Task: estimate the r²SCAN+rVV10 result for CeIBr3 [C2/m].
Answer: hole effective mass along the b axis 5.4 m₀, hole eff. mass (6° from [101]) 5.5 m₀ and hole eff. mass (17° from [10−1]) 7.5 m₀

Q: What does r²SCAN+rVV10 give for C20H24 [R-3, #148]?
A: The average QTAIM charge of C is -0.05 e and the average QTAIM charge of H is 0.04 e.

Q: What does r²SCAN give for HfIrPdAl [F-43m]?
A: The average Bader volume of Hf is 12.0 Å3, the average Bader volume of Ir is 25.5 Å3, the average Bader volume of Pd is 18.9 Å3 and the average Bader volume of Al is 7.3 Å3.

Task: estimate the r²SCAN result for MgTi2 [I4/mmm].
Answer: average interband dielectric loss factor ε″ over the 800–2500 nm band 38

Q: What does r²SCAN give for Zr7Ta [Fm-3m, #225]?
A: The absorption cross section per particle volume (C_abs/V) for a small sphere immersed in water, 400 to 700 nm is 15 μm²/μm³ and the absorption cross section per particle volume (C_abs/V) for a small sphere immersed in water, 700 to 1350 nm is 4.7 μm²/μm³.

Q: What does r²SCAN+U give for Na4CuMo3O12 [P-1]?
A: The magnetization M is 0.00 μB/atom.

Q: What does r²SCAN give for SrLa3Ge8 [P-4m2]?
A: The n(La 5d) per atom summed over filled states is 2.1, the occupied La 5d band centre relative to EF is -2.47 eV, the n(La 4f) per atom summed over filled states is 0.2, the occupied La 4f band centre relative to EF is -1.49 eV, the n(Ge 4s) per atom summed over filled states is 1.4 and the occupied Ge 4s band centre relative to EF is -8.70 eV.

Task: estimate the r²SCAN result for IrInGe [P4/nmm].
Answer: real relative permittivity (n² − k²) at 633 nm -4.4 and imaginary part of the dielectric function at 633 nm 8.3

Q: What does r²SCAN give for Ba3YIr2O9 [P-3m1, #164]?
A: The average QTAIM charge of Ba is 1.59 e, the average QTAIM charge of Y is 2.18 e, the average QTAIM charge of Ir is 1.90 e and the average QTAIM charge of O is -1.19 e.

Q: What does r²SCAN give for Y11Sn10 [I4/mmm, #139] (remark: metallic, and in good metals electrons carry most of the heat)?
A: The bulk-to-shear modulus ratio is 1.76, the longitudinal elastic wave velocity (vl) is 4.34 km s⁻¹, the vt is 2.47 km s⁻¹, the average speed of sound is 2.74 km s⁻¹, the Debye temperature θD is 270 K and the minimal lattice thermal conductivity (k_min) is 0.57 W/m-K.

Q: What does r²SCAN give for SrAg3In [Cm]?
A: The lightness (L*) is 87, the CIE a* is 1, the color parameter b* is 5 and the C* value in CIELAB color space is 5.

Q: What does r²SCAN give for ZrCo4Ni [F-43m]?
A: The heat of formation is -0.11 eV atom⁻¹.

Q: What does r²SCAN give for MgIn6Ga [P4/mmm, #123] (remark: metallic, and in good metals electrons carry most of the heat)?
A: The bulk-to-shear modulus ratio is 5.49, the longitudinal elastic wave velocity (vl) is 2.89 km s⁻¹, the vt is 1.11 km s⁻¹, the average speed of sound is 1.26 km s⁻¹, the Debye temperature θD is 129 K and the minimal lattice thermal conductivity (k_min) is 0.34 W/m-K.

Task: estimate the r²SCAN result for MgRhPt [Imma, #74].
Answer: unscreened plasma frequency 5.00 eV, root mean square (RMS) electron velocity on the Fermi surface 5.69 ×10⁵ m/s, ρλ 12.2 ×10⁻¹⁶ Ω m², ωp,min 4.88 eV, Drude plasma energy (maximum over directions) 5.10 eV and best-axis ρλ 11.8 ×10⁻¹⁶ Ω m²

Q: What does r²SCAN give for LaAg4Ga2 [Cmmm, #65]?
A: The real relative permittivity (n² − k²) at 633 nm is -7.1 and the imaginary part of the dielectric function at 633 nm is 16.

Task: estimate the r²SCAN result for Ti8Bi2Te [C2/m, #12].
Answer: heat of formation -0.22 eV atom⁻¹

Task: estimate the r²SCAN result for LaAu7Zn5 [Imm2, #44] (remark: elastically unstable).
Answer: elastic constant C44 21.8 GPa, elastic constant C55 3.3 GPa and elastic constant C66 -2.0 GPa

Task: estimate the r²SCAN result for MgZrNi2Bi2 [I-42d, #122].
Answer: hole effective mass in the ab plane 0.44 m₀ and c-axis hole effective mass 0.23 m₀

Q: What does r²SCAN give for Rb3Ca2H7 [I4/mmm, #139]?
A: The nearest-neighbour bond length d(Ca–H) is 2.25 Å and the nearest-neighbour bond length d(Rb–H) is 2.90 Å.

Q: What does r²SCAN give for LaMg11Pt [C2/m, #12]?
A: The elastic shear modulus is 27.8 GPa, the Young's modulus (Y) is 69.7 GPa, the Poisson's ratio is 0.26, the density is 3.41 g/cc, the K is 47.6 GPa and the universal anisotropy index A^U is 0.58.

Q: What does r²SCAN+U shifted to the HSE06 gap give for TiVO3 [P1]?
A: The calculated optical absorption onset relative to Eg is 0.06 eV, the direct absorption onset at α = 10 μm⁻¹ is 1.54 eV, the α_direct at λ = 589 nm is 54 per μm and the ideal solar cell efficiency η (thickness L = 0.5 μm, direct absorption) is 30.6 %.

Q: What does r²SCAN give for AgV2AsO8 [P-3m1, #164]?
A: The volume is 13.5 A^3/atom.

Q: What does r²SCAN give for LaCu2Si [R-3m, #166]?
A: The imaginary part of the interband dielectric function at 3 eV is 8.0 and the imaginary part of the interband dielectric function at 5 eV is 7.2.

Task: estimate the r²SCAN result for Ca2Co2Ir3B4 [Fmmm, #69].
Answer: intensity reflection coefficient at 450 nm 47 %, intensity reflection coefficient at 550 nm 48 %, intensity reflection coefficient at 633 nm 48 % and intensity reflection coefficient at 650 nm 49 %